Calculated properties

Crystal; Space group; System; Method; Result
cubic NbAgCu4; F-43m; -; DFT-LDA; atomic volume 13 Å3/atom
tetragonal K2HgSiSe4; I-42m; uniaxial strain ∥ [001]: -1.2%; r²SCAN; "E_strained − E_unstrained 0.912 meV atom⁻¹; tension-positive uniaxial stress -0.880 GPa"